First-principles data

K3Ce2DySe6 (C2/m) was studied in r2SCAN+rVV10 (remark: 4f levels left out), where its theoretical band-gap energy equals 1.02 eV.
monoclinic MoCrAs$_3$ (C2/m) was studied in r²SCAN, where its DOS at E$_F$ equals 0.45 per eV per atom.
Mg5Ni3O8 (R-3m) was studied in HSE, where its theoretical direct gap E$_g$^dir equals 5.35 eV.
Within r²SCAN, rhombohedral Ca$_3$RuO$_6$ (R$\bar{3}$) is found to have a compression modulus of 115 GPa.
monoclinic BaAu$_2$Al$_3$ (C2/m) was studied in r²SCAN, where its volume equals 22.4 Å³ per atom.
orthorhombic Ag$_2$HgSnS$_4$ (Pmn2$_1$) was studied in r2SCAN+rVV10, where its elastic stiffness C11 equals 73.4 GPa, its elastic stiffness C12 equals 48.8 GPa, its elastic stiffness C13 equals 44.1 GPa, its elastic stiffness C22 equals 75.0 GPa, its elastic stiffness C23 equals 51.5 GPa and its elastic stiffness C33 equals 95.3 GPa.
hexagonal YFeNi$_4$ (P$\bar{6}$m2) was studied in r²SCAN, where its absorption cross section per unit volume of a small sphere in water from 400 to 700 nm equals 15 μm²/μm³ and its absorption cross section per unit volume of a small sphere in water from 700 to 1350 nm equals 3.9 μm²/μm³.
Within r²SCAN, tetragonal Fe$_6$IrPt (P4/mmm) is found to have a magnetic moment of 2.37 μB per atom.
Within r²SCAN, orthorhombic Hf$_3$Nb$_2$B$_6$ (Cmmm) is found to have an ε$_2$^inter(0.5 eV) of 41, an ε$_2$^inter(0.75 eV) of 20, an ε$_2$^inter(1 eV) of 17, an ε$_2$^inter(1.25 eV) of 19, an ε$_2$^inter(1.5 eV) of 19 and an ε$_2$^inter(2 eV) of 15.
hexagonal LaRh$_3$Cu$_2$ (P6/mmm) was studied in r²SCAN, where its occupation n_3d per Cu atom equals 9.6 and its copper 3d band centre (filled states only, Fermi level at zero) equals -3.10 eV.
C11H9N5O8 (Cc) was studied in r2SCAN+rVV10, where its effective mass of electrons equals 16.00 m_0.
tetragonal LaBi$_2$Cu$_2$O$_4$Te$_2$ (I4/mmm) was studied in r2SCAN+rVV10, where its volume equals 18.9 Å³ per atom.